Computed values

Within r²SCAN on r²SCAN+rVV10 geometries, the reaction In-O + H2S → In-SH + H-O of one molecule with one In-O bond in InGaZnO4 (amorphous) (at one 2.12 Å bond picked as typical, with the attacked In bonded to 5 O, and the leaving O to 4 In at angles of 90°, 99° and 117° to the bond) (remark: barely checked against measurements; a learned potential made the glass; other bonds change too; probably about 0.2 eV too low, to judge by coupled cluster on molecules; the search is unsure in glasses with a metal; the attacked bond doesn't fully break) is found to have a transition-state energy relative to the gas-phase molecule and pristine glass of 4.31 eV.

Within r²SCAN+rVV10//rev-vdW-DF2, the reaction Ru(dmbd)(CO)3* → Ru(CO)3* + dmbd* on Al-terminated RuAl(100) precovered with 1.9 CH3CH(CH2)CH3 per nm² (1.61 nm² cell, dmbd: 2,3-dimethylbutadiene) (remark: the same calculation in rev-vdW-DF2 missed its lab check on clean surfaces' barriers; any barrier to entering the layer is left out; DFT didn't follow the whole path) is found to have an ETS − E(gas-phase reactant) of -1.00 eV.

Zn on Al's site in alpha-Al2O3 (space group R-3c) (net spin 2 μB at charge +1 and 1 μB at charge 0) was studied in DD-r²SCAN, where its total mass-weighted distortion ΔQ (+1/0) equals 3.17 amu^½ Å and its max. atomic displacement, +1/0 equals 0.23 angstrom.

Randomly placed W atoms on Ir sites in IrAl (space group Pm-3m) (2.8 per 100 lattice sites, or 6% of the Ir sites, atoms at rest, averaged over directions) was studied in r²SCAN + Kubo-Greenwood on PBEsol geometries (remark: the extrapolation to zero broadening is over 20% unsure; spin-orbit coupling, which is left out, would probably raise it), where its residual electrical resistivity equals 39.8 μΩ cm and its residual resistivity per unit defect concentration equals 14 μΩ cm per % of sites.

Within r²SCAN, a Ge DB backed by three Ge atoms near the Ge(001)/SiO2 interface (1.0 Å into the Ge from interface 2) (remark: one site in one model; one charge is only metastable; the same calculation in HSE06 failed its lab check on Si and SiC) is found to have a (0/-1) charge transition level above the Ge VBM of -0.26 eV.

Within r²SCAN on HSE06 geometries, the Au_Si–Se_Si complex in diamond cubic Si (charge +2, spin 1/2, about Cs symmetry, nucleus: Au with 3 Si at 2.41 to 2.43 Å and 1 Se at 2.71 Å, part of the defect, 2.41 Å from the atom with the most spin) (remark: transition-metal guests' couplings missed their lab check) is found to have a ¹⁹⁷Au isotropic hyperfine coupling constant of -50.8 MHz and a ¹⁹⁷Au anisotropic hyperfine coupling b (A∥ = a + 2b) of 17.2 MHz.

C on O's site next to F on O's site in alpha-quartz SiO2 (space group P3221) (net spin 0 μB at charge +3 and 1 μB at charge +2) was studied in HISS (remark: one charge is never the lowest (negative U); the pair isn't bound at some charges; an unsure charge correction), where its total mass-weighted distortion ΔQ (+3/+2) equals 1.96 amu^½ Å and its max. atomic displacement, +3/+2 equals 0.16 angstrom.

Within B3LYP-D4/C-PCM, TS2 for OH⁻-mediated Si–O bond cleavage of Si(CH3)(OH)2–OSiH3 in water, a cluster model of a low-k organosilicate (no further explicit waters, etchant at 1 mol/L, associative path; at this point: Si-O breaks) is found to have a Si–O(leaving group) distance of 2.263 angstrom and a magnitude of the imaginary vibrational frequency of 183 cm⁻¹.

Within PBEsol on r²SCAN geometries, the point defect Cr_Ni in cubic NiSi2 (space group Fm-3m) (rich limits set by the pure elements or spontaneous vacancies, ignoring other compounds) (remark: not checked against measurements) is found to have a solution energy of Cr under Ni-rich conditions, relative to bulk Cr of 0.60 eV and a solution energy of Cr under Si-rich conditions, relative to bulk Cr of -0.75 eV.

The C_O–N_O complex in HfZrO4 (space group Pc) (polar orthorhombic phase, Hf and Zr in alternate (001) planes, charge +3, at a 4-fold site of O and a 3-fold site of O, C1 symmetry, local vibrational mode: the 2nd highest of 3, mainly a stretch of O-C) was studied in PBEsol at r²SCAN's lattice (remark: its lab check passed, but had no case like this; the structure may be metastable in r2SCAN), where its harmonic wavenumber ν̃ equals 1063 cm⁻¹.

The Si_Hf–Y_Hf complex in polar orthorhombic HfO2 (space group Pca21) (charge 0, spin 1/2, about C1 symmetry, nucleus: Si with 4 O at 1.67 to 1.71 Å, part of the defect, 2.77 Å from the atom with the most spin) was studied in PBEsol on HSE06 geometries (remark: a lower, rearranged state exists; the electron may be partly the host's own), where its N↑ − N↓ in the atom's Voronoi cell equals -0.001 electrons.

Within r²SCAN, Cd on N's site in HfN (space group Fm-3m) (rich limits set by the pure elements or spontaneous vacancies, ignoring other compounds) (remark: not checked against measurements) is found to have a solution energy of Cd under Hf-rich conditions, relative to bulk Cd of 7.30 eV and a solution energy of Cd under N-rich conditions, relative to bulk Cd of 8.18 eV.

The ligand transfer F* + SiF3Cl → Cl* + SiF4, which hands Cl to a top Ga atom (originally bonded to 3 F and 2 O) on fluorinated (010)-oriented beta-phase Ga2O3, fluorine areal density 11.6×10¹⁴ cm⁻² (1.37 nm² cell) was studied in rev-vdW-DF2//r²SCAN+rVV10 (remark: not checked against measurements; includes a rearrangement after desorption; the ligand ends on another atom; the surface is metastable, as it has a lower form), where its desorption energy (E_des) of the gas-phase product equals -0.51 eV.

Within r²SCAN + T-matrix and Boltzmann transport, Mg on Zn's site in ZnTe (space group F-43m) (neutral, 1e20 defects/cm³) (remark: this method missed its lab check; the change in the bonds probably reaches beyond the atoms calculated) is found to have an average phonon-defect scattering rate at 0.5 THz of 0.028 ns⁻¹, an average phonon-defect scattering rate at 1 THz of 0.82 ns⁻¹, an average phonon-defect scattering rate at 1.5 THz of 8.9 ns⁻¹ and an average phonon-defect scattering rate at 2 THz of 7.7 ns⁻¹.

A surface O atom (bonded to 4 La; 0.8 Å below the adsorbate-free surface's top heavy atom) beside reacted HF (split into F (on La) and H (on O)) on bare hexagonal La2O3(0001) (coverage 0.83 per nm²) was studied in HSE06 ΔSCF on r²SCAN+rVV10 geometries (remark: its lab check passed, but had no case like this; other products may be lower; a little less sure, as it converged slowly), where its O 1s binding energy (referenced to the vacuum level of the adsorbate-free surface, calibrated to one measured line) equals 533.07 eV.

Within RPBE on rescaled PBEsol geometries, the ledge along [001] on the (110)-oriented surface of cubic Rh (space group Fm-3m) (unreconstructed, one layer high, from the vicinal (320) surface with terraces 6.7 Å wide) (remark: the same calculation in r2SCAN+rVV10 missed its lab check) is found to have an E_step per period along the step of 235 meV and a formation energy per unit length of step edge of 61.1 meV/Å.

A Zn atom (neighbours O at 1.84, 1.86 and 1.93 Å; nearest metal Zn at 2.73 Å; 2.46 Å from the defect) at an O vacancy (charge +2; the missing O was bonded to 1 In and 3 Zn; nearest metals Zn at 2.0 Å, Zn at 2.2 Å, Zn at 2.5 Å, In at 2.6 Å and In at 3.3 Å) in amorphous In-Zn-O with In:Zn = 1:5 was studied in r²SCAN (remark: not checked against measurements; a learned potential made the glass; without the cell's charged background, about 0.2 eV higher per unit of positive charge; with the core hole its sign may differ), where its initial-state Zn 1s core-level shift (CLS) from the mean Zn binding energy in the defect-free film equals 1.12 eV and its initial-state chemical shift of the Zn 1s XPS binding energy from the same atom's defect-free value equals 1.29 eV.

A C atom (in C2H6N; bonded to 3 H and N; C-N 1.45 Å) of reacted ZrCp(NMe2)3 (split into C9H17N2Zr (on Al and N) and C2H6N (on Al)) on bare AlN(10-10) surface (coverage 0.59 per nm²) was studied in r²SCAN+rVV10 (remark: other products may be lower), where its min. C-H bond distance equals 1.09 angstrom, its longest C–H bond length equals 1.10 angstrom and its perpendicular height above the outermost heavy atom of the adsorbate-free substrate equals 2.6 angstrom.

Within B3LYP-D4/C-PCM, the second transition state in the aqueous cleavage of the Hf-N bond of Hf(NH2)3-NHHf(NH2)3 (a cluster model of a nitrogen-rich nitride of Hf) by F⁻ (3 further explicit waters, etchant at 1 mol/L, a path on which the metal first binds the new group; at this point: H transfer) is found to have a Hf–N(leaving group) distance of 2.369 angstrom and a magnitude of the imaginary vibrational frequency of 992 cm⁻¹.

The reaction In(tfac)* + F* + Htfac(g) → In(tfac)2* + HF(g) (tfac = trifluoroacetylacetonate) at a top In atom (originally bonded to 6 F) on (01-12)-oriented InF3 surface (1.17 nm² cell) was studied in RPBE//r²SCAN+rVV10 (remark: not checked against measurements; a state may be metastable), where its reaction energy ΔE for taking up the ligand equals 1.42 eV.

A Bi dopant on an Al site in rhombohedral perovskite AlLaO3 (charge +2, atom: Al with 6 O at 1.86 to 1.91 Å, 3.9 Å from the defect) was studied in r²SCAN ΔSCF (remark: such values missed their lab check, which had only other elements), where its change in aluminum 2p binding energy from its perfect-crystal value equals 0.23 eV, its initial-state contribution to the Al 2p core-level shift relative to the perfect crystal equals 0.25 eV and its screening contribution to the Al 2p binding-energy shift with respect to the pristine crystal equals -0.02 eV.

Within r²SCAN+rVV10//rev-vdW-DF2, RuOF4* → RuOF3* + F* on Ru(0001) precovered with 11.8 F/nm² (1.02 nm² cell) (remark: the same calculation in rev-vdW-DF2 missed its lab check on clean surfaces' barriers) is found to have an ETS − EIS, with the adsorbed reactant as initial state of 0.35 eV and an ETS − E(gas-phase reactant) of -0.01 eV.

Within RPBE//rev-vdW-DF2, the step in which adsorbed Al(CH3)2Cl2 and adsorbed TiCl3 react to give adsorbed Ti(CH3)Cl3 and adsorbed Al(CH3)Cl2 on Al-terminated Al3Ti(110) (remark: this method puts whole depositions too far uphill) is found to have a ΔE_rxn (species adsorbed separately) of -0.29 eV.

polar orthorhombic (Pca21) ZrO2 with Al on 12.5% of the cation sites and compensating vacancies on 3.12% of the O sites, with the dopants filling adjacent cation planes in turn, normal to the polar phase's c axis (stress-free, Zr28Al4O62 cell) was studied in LDA, where its mean static relative permittivity at constant strain equals 26.4, its long-axis (a) static dielectric constant, strain-clamped equals 20.6, its clamped static relative permittivity along b equals 27.8 and its static dielectric tensor component ε33 at fixed strain, with 3 along the polar axis c equals 30.8.

Within transition-state theory on PBEsol, a single Sn atom adsorbed at a close-packed step of Ta(110) (remark: the same calculation in r2SCAN+rVV10 missed its lab check on barriers) is found to have a hopping rate per path along the step edge, at its foot, at 25 °C of 560000 s⁻¹, a hopping rate per path along the step edge, at its foot, at 100 °C of 1.2e+07 s⁻¹, a hopping rate per path along the step edge, at its foot, at 250 °C of 3.8e+08 s⁻¹ and a hopping rate per path along the step edge, at its foot, at 400 °C of 2.6e+09 s⁻¹.

The point defect Bi_Co in cubic CoSi2 (space group Fm-3m) (rich limits set by the pure elements or spontaneous vacancies, ignoring other compounds) was studied in optB86b-vdW on r²SCAN geometries (remark: not checked against measurements), where its solution energy of Bi under Co-rich conditions, relative to bulk Bi equals 5.18 eV and its solution energy of Bi under Si-rich conditions, relative to bulk Bi equals 3.84 eV.

Within r²SCAN, CdTe (F-43m) at a substitutional Na doping level of 4.5×10²⁰ cm⁻³ (Cd-site dopant fraction x = 3.12%) (periodic array of neutral dopants, at the undoped r2SCAN+rVV10 lattice, no spin-orbit coupling) (remark: the same calculation in HSE06 missed its lab check) is found to have a Moss–Burstein shift from rigid-band doping of the pure host to the same hole concentration of 0.247 eV, an optical m* (undoped host, RBA, same hole density p) of 0.614 m0 and an unscreened intraband plasma energy ħω_p of the dopant-free host with the Fermi level rigidly shifted to the same hole density of 1.01 eV.

Within rev-vdW-DF2//r²SCAN+rVV10, the reaction Al* + 3 F* + 2 N2H4(g) → AlF3(N2H4)2(g) at the added Al atom (originally bonded to 5 F) on α-AlF3 (01-12) surface with one additional AlF3 unit on it (1.92 nm² cell) (remark: not checked against measurements) is found to have a total reaction energy per atom removed of 0.16 eV.

The Y_Ca–H_i complex in cubic CaF2 (space group Fm-3m) (in its lowest form at each charge) was studied in HSE06 (remark: not checked against measurements), where its change in defect formation energy at -1.5% volumetric strain under hydrostatic deformation, charge state 0 equals 21 meV, its change in defect formation energy at +1.5% volumetric strain under hydrostatic deformation, charge state 0 equals -19 meV, its ΔEf at -2% biaxial strain in the (001) plane, lowest-energy defect orientation, q = 0 equals 19 meV, its ΔEf at +2% biaxial strain in the (001) plane, lowest-energy defect orientation, q = 0 equals -68 meV, its strain-induced shift in formation energy for the lowest-energy defect orientation, uniaxial stress along [110], -1% strain, q = 0 equals 4 meV and its strain-induced shift in formation energy for the lowest-energy defect orientation, uniaxial stress along [110], +1% strain, q = 0 equals -8 meV.

Within ωB97M-V/SMD//B3LYP-D4 with no outer waters, the aqueous conversion of [Mn(C4H4O6)(H2O)4]⁺ (octahedral, quintet, ligand bound by 1 alcohol O and 1 carboxyl O, protonated at alcohol O and carboxyl O) to [Mn(C4H5O6)(OH)(H2O)4]⁺ (octahedral, quintet, ligand bound by 1 carboxyl O, protonated at alcohol O ×2 and carboxyl O) (balanced by liquid water; ligand, in any protonation state: L-tartrate) (remark: not checked against measurements) is found to have a standard Gibbs energy difference (products − reactants) at 25 °C of 27.5 kJ/mol.

Within optB88-vdW//rev-vdW-DF2, the reaction Mo(CH2CHCH2)Cp(CO)2* → Mo(CH2CCH2)Cp(CO)2* + H* on Mo(321) precovered with 10.8 NH per nm² (1.67 nm² cell) (remark: the same calculation in rev-vdW-DF2 missed its lab check on clean surfaces' barriers; the clean surface was searched harder than the layer; it binds differently on the clean surface) is found to have a transition-state destabilization relative to the clean surface, both energies referenced to the gas (positive = less stable) of 4.96 eV.

An ordered monolayer of the thiol C11H25NS (R-SH → RS* + H*, R = 11-aminoundecyl, H* on a surface anion) on bare SnO2(110) in the rutile structure (4.66 molecules per nm², 2 per cell) was studied in rev-vdW-DF2 (remark: this kind of calculation missed its lab check; sensitive to the slab's thickness), where its monolayer height, measured from the uncoated surface's highest atom to the molecules' highest atom with H omitted equals 14.5 angstrom.